At the PBEsol on HSE06 geometries level, Y on La's site in hexagonal La2O3 [P-3m1] (charge +1, spin 1/2, about C1 symmetry) shows a sum of La atomic spin populations of -0.01 electrons, a sum of O atomic spin populations of 1.02 electrons and a sum of Y atomic spin populations of 0.00 electrons. According to DD-PBE0 on HSE06 geometries, the (La_{Zr}–Y_{Zr}) defect complex in baddeleyite (O₂Zr) (defect charge -1, electron spin 1/2, point symmetry ~C1) (remark: this charge is never the stable one) has a sum of La atomic spin populations of 0.03 electrons, a sum of O atomic spin populations of 0.99 electrons, a sum of Y atomic spin populations of -0.01 electrons and a sum of Zr atomic spin populations of -0.02 electrons.